According to DFT (PBE), tetragonal FeCo2Ni (P4/mmm) has a density of states within about 0.2 eV of the Fermi level of 0.886 states/eV per atom, a mean Fermi velocity of 3.136 10⁵ m/s, a spin polarisation near the Fermi level of -60.98 % and a largest spin moment on one atom of 2.659 μB.